Calculated properties

crystal & space group & case & functional & remark & result \\
\hline
B2 MnNi & Pm-3m & -1.2% biaxial strain in the (110) plane & PBEsol & not the ground state & density of states within about 0.4 eV of the Fermi energy 0.845 states/eV per atom; largest on-site spin moment 3.255 μB \\
Fe-Co-Pt compound Fe2CoPt5 & P4/mmm, No. 123 & on the lattice of Fe2CoNi5 & PBE & - & net magnetization 0.92 μB/atom \\